Simulation summary

Task: estimate the r2SCAN+U+rVV10 result for FeAg2Rb3Cl9 (P-3m1, #164).
Answer: mean Bader basin volume (Rb) 27.8 Å³, mean Bader basin volume (Ag) 16.4 Å³, mean Bader basin volume (Fe) 9.2 Å³ and mean Bader basin volume (Cl) 28.8 Å³

Q: What does r²SCAN give for Ni16GeP5 (P-1, #2)?
A: The mean Bader basin volume (Ni) is 10.1 Å³, the mean Bader basin volume (Ge) is 12.4 Å³ and the mean Bader basin volume (P) is 12.2 Å³.

Task: estimate the r²SCAN result for Al9Ag2Y3 (Immm, #71).
Answer: mean Bader basin volume (Y) 16.6 Å³, mean Bader basin volume (Ag) 26.1 Å³ and mean Bader basin volume (Al) 18.7 Å³

Task: estimate the r²SCAN result for AlPd12Hf3 (P4/mmm, #123).
Answer: mean Bader basin volume (Hf) 12.3 Å³, mean Bader basin volume (Pd) 16.9 Å³ and mean Bader basin volume (Al) 8.2 Å³

Task: estimate the r2SCAN+rVV10 result for PaBr5 (P21/c).
Answer: mean Bader basin volume (Pa) 19.1 Å³ and mean Bader basin volume (Br) 38.2 Å³

Task: estimate the r²SCAN result for AgMnLaGe2 (I-4m2, #119).
Answer: mean Bader basin volume (La) 22.8 Å³, mean Bader basin volume (Mn) 14.7 Å³, mean Bader basin volume (Ag) 20.3 Å³ and mean Bader basin volume (Ge) 22.2 Å³

Task: estimate the r²SCAN result for Fe2NiRh (I4/mmm).
Answer: mean Bader basin volume (Fe) 10.7 Å³, mean Bader basin volume (Ni) 12.0 Å³ and mean Bader basin volume (Rh) 16.5 Å³

Task: estimate the r²SCAN result for Cu4PtPd5 (P4/mmm, #123).
Answer: mean Bader basin volume (Pd) 15.2 Å³, mean Bader basin volume (Pt) 16.4 Å³ and mean Bader basin volume (Cu) 11.0 Å³

Task: estimate the r²SCAN result for AlPtYb (Pnma, #62).
Answer: mean Bader basin volume (Yb) 15.6 Å³, mean Bader basin volume (Pt) 33.1 Å³ and mean Bader basin volume (Al) 9.3 Å³

Q: What does r2SCAN+U+rVV10 give for FeC6O4Cl2·3H2O (C2/c)?
A: The mean Bader basin volume (Fe) is 9.8 Å³, the mean Bader basin volume (H) is 1.8 Å³, the mean Bader basin volume (C) is 7.7 Å³, the mean Bader basin volume (O) is 15.7 Å³ and the mean Bader basin volume (Cl) is 26.3 Å³.

Q: What does r²SCAN give for tetragonal strontium carbide (I4/mmm, #139)?
A: The mean Bader basin volume (Sr) is 18.6 Å³ and the mean Bader basin volume (C) is 19.3 Å³.

Q: What does r2SCAN+rVV10 give for NiBa2Ge (R3m, #160)?
A: The mean Bader basin volume (Ba) is 46.8 Å³, the mean Bader basin volume (Ni) is 20.4 Å³ and the mean Bader basin volume (Ge) is 27.2 Å³.